Computed values

| Crystal | Space group | Case | Theory | Result |
|---|---|---|---|---|
| Ga2ZnSeSTe2 | No. 1 | (100) in-plane biaxial strain of -1% | MACE-MPA-0+D3(BJ) (machine-learned potential) | energy relative to the unstrained cell 1.197 meV/atom; mean in-plane stress, positive in tension -0.747 GPa |
| Sc2PBi | No. 194 | (11-20) in-plane biaxial strain of +1.5% | r2SCAN+SOC | density of states within about 0.2 eV of the Fermi level 0.497 states/eV per atom; energy relative to the unstrained cell 4.058 meV/atom; mean in-plane stress, positive in tension 1.770 GPa |